{"compound": "m-ZrO2", "system": "complex formed by a Si-for-Zr substitution and a Si-for-Zr substitution (Si(Zr)–Si(Zr)), charge +1, spin 1/2, about C1 symmetry, nucleus: O with 4 Zr at 2.15 to 2.37 Å, 2.5 Å from the atom with the most spin", "method": "r2SCAN on HSE06 geometries", "remark": "in a test radical the isotropic part was over 25% off the all-electron value", "isotropic ¹⁷O hyperfine constant A_iso [MHz]": -16.7, "¹⁷O dipolar hyperfine coupling T (A∥ = a_iso + 2T) [MHz]": -8.20}
{"compound": "(2×2) adatom and rest-atom reconstruction of bare Si(111)", "system": "F atom (bonded to Si of the surface) of reacted HF (split into F (on Si) and H (on Si)), adsorbed at a surface density of 0.65 × 10¹⁴ per cm²", "method": "HSE06 ΔSCF on r2SCAN+rVV10 geometries", "remark": "the real surface's full reconstruction is left out; other products may be lower", "F 1s core ionization energy (relative to the vacuum level of the surface with no adsorbate, calibrated using one experimental peak) [eV]": 690.49}